Calculated properties

formula & space group & system & lab value & functional & remark & result \\
\hline
surface obtained by adding 13.5 Cl atoms per nm² to pristine Si(100) with tilted dimers in p(2×2) order & - & one impact of a neutral 25 eV Ar atom, incident along the normal, on a line that passes 1.76 Å from Cl 2.7 Å below the top and 1.50 Å from Si 7.7 Å below the top, slab at 0 K, depths below the host's highest atom, negative above it & - & r2SCAN molecular dynamics & one trajectory, not a mean & distance from the projectile to its nearest atom (at 1.2 fs) 3.69 Å; distance from the projectile to its nearest atom (at 7.1 fs) 3.21 Å; distance from the projectile to its nearest atom (at 13 fs) 2.79 Å; distance from the projectile to its nearest atom (at 19.1 fs) 2.47 Å; distance from the projectile to its nearest atom (at 25.3 fs) 2.25 Å; distance from the projectile to its nearest atom (at 31.7 fs) 2.25 Å \\
palladium silicide (Pd$_2$Si) & #189 & Fe2P-type structure & a = 6.5 Å (Fe2P type) & PBEsol & - & lattice constant a 6.469 Å; lattice constant c 3.449 Å \\
monoclinic hafnium oxide & - & calcium replacing hafnium neighboring tantalum replacing hafnium (Ca$_{\mathrm{Hf}}$–Ta$_{\mathrm{Hf}}$), charge 0, spin 1/2, about C1 symmetry, nucleus: Hf with 7 O at 1.97 to 2.38 Å, 2.11 Å from the atom with the most spin & - & DD-PBE0 on HSE06 geometries & this charge is never the stable one & net spin on the atom (in its Voronoi cell) -0.012 electrons \\
cuprous oxide (Cu$_2$O) & #224 & nitrogen replacing oxygen (N$_{\mathrm{O}}$), net spin 1 μB at charge 0 and 0 μB at charge -1 & - & r2SCAN & - & mass-weighted displacement ΔQ between the charge states (0/-1) 1.53 amu^½ Å; largest displacement of an atom between the charge states (0/-1) 0.06 Å \\